Computed values

Formula  Space group  Case  Method  Remark  Highest Γ-point phonon frequency [cm-1]
Ga4NAs2Sb  I-42m  -  MACE-MPA-0 (machine-learned potential)  without LO-TO splitting  340
Ca2LaSi6  P6/mmm  -  PET-OMat-S (machine-learned potential)  without LO-TO splitting  386
CdZn3S3Te  P3m1  at p = 1 GPa  DFT-HSE06  without LO-TO splitting  338
Ca2Al2Se5  P-3m1  (0001) biaxial strain, ε = +0.5%  HSE06+D3  without LO-TO splitting  475
ScCu2GaO4  P-3m1  (0001) biaxial strain, ε = +1.5%  DFT-PBEsol  without LO-TO splitting  740
Ba2HFCl2  P-4m2  on the lattice of Sr2HFCl2  SevenNet-l3i5+D3(BJ) (machine-learned potential)  without LO-TO splitting  1049
NiCu2Al  F-43m  -  vdW-DF-C09  without LO-TO splitting  341
La3Y3Zn3Mg2Al  Imm2  -  DFT-PBEsol  without LO-TO splitting  232